o-hafnium dioxide [Pca2₁], H in an interstitial position, q = 0, S = 1/2, approximately C1 symmetry; HSE (remark: this charge is never the stable one; the electron may be partly the host's own); total spin population on the H atoms 0.28 electrons; total spin population on the Hf atoms 0.39 electrons; total spin population on the O atoms 0.33 electrons
initially clean Ag(100) after adsorption of 6.0 Br atoms per nm², removal of one surface atom as Ag(g), surface area of 1.33 nm² per cell; RPBE//r²SCAN+rVV10 (remark: not checked against measurements; an upper bound); minimum removal energy over the sites sampled, any ligands coming from the surface 2.15 eV
tantalum disilicide (TaSi₂) [P6₂22], Co on the Si site; r²SCAN (remark: not checked against measurements; it's magnetic in only some functionals); defect formation energy relative to the lowest-energy Co site at the Ta-rich limit where a native defect becomes spontaneous 0.00 eV; defect formation energy relative to the lowest-energy Co site at the Si-rich limit where a native defect becomes spontaneous 2.97 eV; formation energy relative to the most stable Co site, at the midpoint of the chemical potential range 0.00 eV
silicon carbide (SiC) [P6₃mc], 4H, strained along the (0001) normal, no Poisson relaxation; r²SCAN; in-plane normal stress along [21̄1̄0] at maximum stress (tension positive) 2.15 GPa; in-plane normal stress σ ⊥ [21̄1̄0] at σ_max (+ for tension) 2.15 GPa; shortest Si–C bond length at peak stress among bonds present in the unstrained crystal 1.9 angstrom; maximum Si–C bond length at peak stress (bonds as defined in the unstrained crystal) 2.24 angstrom